Computed values

crystal & symmetry & case & functional & remark & result \\
\hline
tetragonal copper dialuminide & I4/mcm, No. 140 & unsupported 0.71-nm-thick nanosheet with (110) faces, made, slab of 7 atomic layers cleaved to leave Al 0.77 Å above the underlying Cu plane on each face & r2SCAN meta-GGA & - & g(EF), electronic density of states per atom at the Fermi level 0.364 states/(eV atom) \\
Al6Re & Cmcm & antisite disorder, long-range order parameter 0.75, where 1 is ordered and 0 random & r²SCAN on PBEsol geometries & the perfect host distorts too & g(EF), electronic density of states per atom at the Fermi level 0.31 states/(eV atom); total energy per atom referenced to the perfect lattice 0.095 eV/atom \\
cubic tungsten & Im-3m, No. 229 & randomly located nitrogen interstitial defects (N_i), 12.0 defects per 100 lattice sites & LDA on PBEsol geometries & - & g(EF), electronic density of states per atom at the Fermi level 0.55 states/(eV atom) \\
tetragonal dimolybdenum nitride & I41/amd, No. 141 & isolated [001] wire in vacuum, 0.59 nm in diameter,, 18 atoms per unit cell, composition Mo12N6 & PBEsol on rescaled r²SCAN geometries & - & N(EF) (with broadening, EF within the gap) 0.0763 states/(eV atom) \\
cubic AlMo3 & Pm-3n, No. 223 & unsupported 0.43-nm-thick nanosheet with (100) faces, made, 3 atomic layers thick, with two Al/Mo-terminated surfaces & PBEsol + non-self-consistent spin-orbit coupling on rescaled r²SCAN geometries & functionals differ widely on its moments & g(EF), electronic density of states per atom at the Fermi level 1.24 states/(eV atom) \\
orthorhombic nickel monosilicide & Pnma, No. 62 & unsupported 0.67-nm-thick nanosheet with (010) faces, made, 4-atomic-layer slab, ordered N adsorption on the top side at a coverage of 3.5 × 10¹⁴ atoms/cm² & PBEsol on rescaled r²SCAN geometries & - & density of states at the Fermi energy per conductor atom 0.302 states/(eV atom) \\
cubic nickel disilicide & Fm-3m, No. 225 & random distribution of C on the Si sublattice, 4% of Si sites, equivalent to 2.9 per 100 total lattice sites & r²SCAN on PBEsol geometries & - & g(EF), electronic density of states per atom at the Fermi level 0.24 states/(eV atom) \\
ZrN & Fm-3m & free-standing 0.92 nm thick (100) film, 4 atomic layers & PBEsol on rescaled r²SCAN geometries & - & g(EF), electronic density of states per atom at the Fermi level 0.411 states/(eV atom) \\
cubic copper & Fm-3m, No. 225 & unsupported 1.07-nm-thick nanosheet with (100) faces, made, 6-atomic-layer slab, ordered F adsorption on the top side at a coverage of 7.8 × 10¹⁴ atoms/cm² & RPBE on rescaled r²SCAN geometries & - & density of states at the Fermi energy per conductor atom 0.255 states/(eV atom) \\
amorphous Mo65P35 & - & melt-quenched & DFT (PBEsol) & a learned potential made the glass & electronic DOS N(εF) per atom 0.69 states/(eV atom) \\
hexagonal tungsten carbide & P-6m2, No. 187 & unsupported 2.41-nm-thick nanosheet with (0001) faces, made, atomic layers: 17, termination: W on both faces & PBEsol on rescaled r²SCAN geometries & - & g(EF), electronic density of states per atom at the Fermi level 0.166 states/(eV atom) \\
tetragonal tungsten disilicide & I4/mmm, No. 139 & random distribution of B on the Si sublattice, 9% of Si sites, equivalent to 5.8 per 100 total lattice sites & LDA on PBEsol geometries & - & g(EF), electronic density of states per atom at the Fermi level 0.27 states/(eV atom) \\
TiSi2 & Fddd & free-standing 0.81 nm diameter [010] nanowire, with a the shortest axis and c the longest, 30 atoms per repeat, as Ti10Si20 & RPBE on rescaled r²SCAN geometries & partly reconstructed from the ideal cut; functionals differ widely on its moments & g(EF), electronic density of states per atom at the Fermi level 0.447 states/(eV atom) \\
cubic titanium mononitride & Fm-3m, No. 225 & random distribution of C on the N sublattice, 24% of N sites, equivalent to 12.0 per 100 total lattice sites & DFT (PBEsol) & - & g(EF), electronic density of states per atom at the Fermi level 0.37 states/(eV atom) \\
cubic Al3Lu & Pm-3m, No. 221 & Lu lattice sites left vacant at random, 23% of Lu sites, equivalent to 5.8 per 100 total lattice sites & r²SCAN on PBEsol geometries & - & g(EF), electronic density of states per atom at the Fermi level 0.28 states/(eV atom) \\
Al3Ir & P63/mmc & antisite disorder, long-range order parameter 0.00, where 1 is ordered and 0 random & r²SCAN on PBEsol geometries & the perfect host distorts too; the lattice partly rebuilt itself on relaxing; a cell changed shape, which a film might not allow; not fully relaxed & g(EF), electronic density of states per atom at the Fermi level 0.27 states/(eV atom); total energy per atom referenced to the perfect lattice 0.252 eV/atom \\
MoSi2 & I4/mmm & free-standing 0.78 nm thick (001) film, 6 atomic layers, both faces Si-terminated and cut 1.29 Å above the next Mo layer, with 9.7 N atoms/nm² adsorbed in an ordered layer on the top face & r2SCAN meta-GGA & - & density of states at the Fermi energy per conductor atom 0.523 states/(eV atom) \\
hexagonal osmium & P63/mmc, No. 194 & isolated [2-1-10] wire in vacuum, 0.96 nm in diameter,, 14 atoms per unit cell & RPBE on rescaled r²SCAN geometries & functionals differ widely on its moments & g(EF), electronic density of states per atom at the Fermi level 1.24 states/(eV atom) \\
cubic molybdenum & Im-3m, No. 229 & unsupported 1.34-nm-thick nanosheet with (110) faces, made, 6-atomic-layer-thick film & PBEsol on rescaled r²SCAN geometries & - & g(EF), electronic density of states per atom at the Fermi level 0.783 states/(eV atom) \\
a-Rh80O20 & - & melted and then quenched & r²SCAN on PBEsol geometries & a learned potential made the glass & electronic DOS N(εF) per atom 1.2 states/(eV atom) \\
cubic nickel monoaluminide & Pm-3m, No. 221 & unsupported 3.04-nm-thick nanosheet with (110) faces, made, 15-atomic-layer slab, ordered O adsorption on the top side at a coverage of 8.6 × 10¹⁴ atoms/cm² & RPBE on rescaled r²SCAN geometries & - & density of states at the Fermi energy per conductor atom 0.448 states/(eV atom) \\
CoSi & P213 & randomly placed Si atoms on Co sites, 12.0 per 100 lattice sites, or 24% of the Co sites & LDA on PBEsol geometries & the lattice partly rebuilt itself on relaxing; a cell changed shape, which a film might not allow; not fully relaxed & g(EF), electronic density of states per atom at the Fermi level 0.41 states/(eV atom) \\
amorphous CaSi2 & - & melt-quenched & LDA on PBEsol geometries & a learned potential made the glass & electronic DOS N(εF) per atom 0.25 states/(eV atom); energy above the R-3m crystal 0.174 eV/atom \\
W2N & I41/amd & randomly placed C atoms on N sites, 3.1 per 100 lattice sites, or 9% of the N sites & LDA on PBEsol geometries & - & g(EF), electronic density of states per atom at the Fermi level 0.55 states/(eV atom) \\